| formula | symmetry | case | theory | remark | result |
|---|---|---|---|---|---|
| 2H-AlN | - | W in an interstitial position, neutral, 1e20 defects/cm³, averaged over directions | PBEsol (partly with r²SCAN force constants) + T-matrix and Boltzmann transport | the same calculation in r2SCAN missed its lab check; from a small supercell, whose images affect the defect strongly | κ_lat at 300 K with boundary scattering (L = 20 nm) 21.6 W/m·K; κ_lat at 300 K with boundary scattering (L = 100 nm) 36.1 W/m·K; κ_lat at 300 K with boundary scattering (L = 1000 nm) 49.9 W/m·K |
| 4H-SiC | - | H in an interstitial position, 4H polytype, charge -1, no free-carrier scattering, 1e20 defects/cm³, averaged over directions | HSE06 (partly with r²SCAN force constants) + T-matrix and Boltzmann transport | the same calculation in r2SCAN missed its lab check on dopants that give free carriers; the defect's scattering is probably a little low | κ_lat at 300 K with boundary scattering (L = 20 nm) 27.5 W/m·K; κ_lat at 300 K with boundary scattering (L = 100 nm) 64.7 W/m·K; κ_lat at 300 K with boundary scattering (L = 1000 nm) 138 W/m·K |
| diamond (C) | - | Al in an interstitial position, charge -1, no free-carrier scattering, 1e20 defects/cm³ | r²SCAN + T-matrix and Boltzmann transport | this method missed its lab check on dopants that give free carriers | κ_lat at 300 K with boundary scattering (L = 20 nm) 52.0 W/m·K; κ_lat at 300 K with boundary scattering (L = 100 nm) 114 W/m·K; κ_lat at 300 K with boundary scattering (L = 1000 nm) 212 W/m·K |
| diamond cubic Si | - | substitutional Tl, charge -1, no free-carrier scattering, 1e20 defects/cm³ | r²SCAN + T-matrix and Boltzmann transport | this method missed its lab check on dopants that give free carriers | κ_lat at 300 K with boundary scattering (L = 20 nm) 13.5 W/m·K; κ_lat at 300 K with boundary scattering (L = 100 nm) 26.1 W/m·K; κ_lat at 300 K with boundary scattering (L = 1000 nm) 37.8 W/m·K |
| ZnInGaO4 | R3m | Be on Ga's site, ordered model, charge -1, no free-carrier scattering, 1e20 defects/cm³, averaged over directions | PBEsol (partly with r²SCAN force constants) + T-matrix and Boltzmann transport | the same calculation in r2SCAN missed its lab check on dopants that give free carriers; the defect's scattering is probably a little low; the real, disordered material conducts heat much less well | κ_L (300 K, defect IFC perturbation only) 19.9 W/m·K |
| zinc-blende GaAs | - | O replacing As, neutral, 1 unpaired electron, O relaxed off the site, 1e20 defects/cm³ | r²SCAN + T-matrix and Boltzmann transport | this method missed its lab check; leaves out scattering by the defect's spin or reorientation | LTC at 300 K with the defect modelled solely by its mass difference ΔM 36.6 W/m·K; κ_L (300 K, defect IFC perturbation only) 19.6 W/m·K |
| β-Ga2O3 | C2/m | Y on Ga's site, octahedral Ga site, neutral, 1e20 defects/cm³, averaged over directions | HSE06 (partly with r²SCAN force constants) + T-matrix and Boltzmann transport | the same calculation in r2SCAN missed its lab check | LTC at 300 K with the defect modelled solely by its mass difference ΔM 16.1 W/m·K; κ_L (300 K, defect IFC perturbation only) 14.2 W/m·K |
| c-BN | - | Ni in an interstitial position, neutral, 1e20 defects/cm³ | r²SCAN + T-matrix and Boltzmann transport | this method missed its lab check; rough, as a distortion around the defect is nearly unstable | κ_lat at 300 K with boundary scattering (L = 20 nm) 49.3 W/m·K; κ_lat at 300 K with boundary scattering (L = 100 nm) 102 W/m·K; κ_lat at 300 K with boundary scattering (L = 1000 nm) 145 W/m·K |
| α-Al2O3 | - | C in an interstitial position, charge +4, no free-carrier scattering, averaged over directions | PBEsol (partly with r²SCAN force constants) + T-matrix and Boltzmann transport | the same calculation in r2SCAN missed its lab check on dopants that give free carriers; the defect's scattering is probably a little low | lattice heat conductivity for 1 × 10¹⁷ defects per cubic centimetre at 300 K 36.4 W/m·K; 300 K lattice thermal conductivity at a defect density of 1E18 cm-3 36.3 W/m·K; lattice heat conductivity for 1 × 10¹⁹ defects per cubic centimeter at 300 K 34.9 W/m·K; lattice thermal conductivity κ_L (300 K, 1e20 defects/cm³) 27.4 W/m·K; 300 K lattice thermal conductivity at a defect density of 1E21 cm-3 15.0 W/m·K |
| zinc-blende AlP | - | As replacing Al, charge +2, no free-carrier scattering, 1e20 defects/cm³ | PBEsol (partly with r²SCAN force constants) + T-matrix and Boltzmann transport | the same calculation in r2SCAN missed its lab check on dopants that give free carriers; the defect's scattering is probably a little low | κ_L (300 K, defect IFC perturbation only) 66.7 W/m·K |
| cassiterite (SnO2) | - | C replacing O, charge +4, C relaxed off the site, like an interstitial beside a vacancy, no free-carrier scattering, averaged over directions | HSE06 (partly with r²SCAN force constants) + T-matrix and Boltzmann transport | the same calculation in r2SCAN missed its lab check on dopants that give free carriers; the defect's scattering is probably a little low; rough, as a distortion around the defect is nearly unstable | lattice heat conductivity for 1 × 10¹⁷ defects per cubic centimetre at 300 K 47.6 W/m·K; 300 K lattice thermal conductivity at a defect density of 1E18 cm-3 46.3 W/m·K; lattice heat conductivity for 1 × 10¹⁹ defects per cubic centimeter at 300 K 38.2 W/m·K; lattice thermal conductivity κ_L (300 K, 1e20 defects/cm³) 18.9 W/m·K; 300 K lattice thermal conductivity at a defect density of 1E21 cm-3 6.08 W/m·K |
| B3 AlAs | - | P replacing Al, charge +2, no free-carrier scattering, 1e20 defects/cm³ | r²SCAN + T-matrix and Boltzmann transport | this method missed its lab check on dopants that give free carriers | LTC at 300 K with the defect modelled solely by its mass difference ΔM 99.6 W/m·K |